* BeSrF4 in P21/c, Mg dopant on a Be site, 1 in 8: DFT-HSE06 lattice constant a 5.519 Å, lattice constant b 8.225 Å, lattice constant c 8.565 Å, mean distance from the doped site to its 4 nearest neighbours 1.862 Å, change in volume per atom 2.764 %